Computed values

crystal	symmetry	method	compression modulus [GPa]
AlLiCs$_{2}$Cl$_{6}$	P-3m1	r2SCAN+rVV10	20